{"formula": "Y₂InSe", "sg": "P6₃/mmc, no. 194", "xc": "r²SCAN+rVV10", "remark": "with most of the surface rearranged", "elongation of the equilibrium shape": 1.44, "flatness of the equilibrium shape": 1, "share of the equilibrium shape on its main form of face [%]": 44, "mean surface energy of the equilibrium shape [J/m²]": 0.97, "formation energy of a 5 nm particle [eV per atom]": -1.076, "sphericity of the equilibrium shape": 0.93}
{"formula": "Ba₁₁Sr₄ScO₁₆", "sg": "I4/mmm, no. 139", "case": "(301) facet", "xc": "DFT (r2SCAN)", "surface energy [J/m2]": 0.49}